[r2SCAN+rVV10] Sb (space group Cmce): formation energy from the elements = 0.04 eV per atom [experiment: Sb (amorphous, IV, explosive): formation enthalpy = 2.54 kcal/mol (298 K, relative to crystalline Sb III)]